First-principles data

[r2SCAN+rVV10 with independent particles and HSE06's gap] KGd(CO3)2 (C2/c), gap: HSE06, wavelength: 589, thickness: 500: polarization anisotropy of the absorption onset = 0.07 eV, linear absorption coefficient at a wavelength of 589 nm = 0.00 per μm, maximum theoretical power conversion efficiency (PCE) of a solar absorber layer 500 nm thick = 0.0 %, independent-particle electronic dielectric constant = 2.72, reciprocal dispersive power = 63.0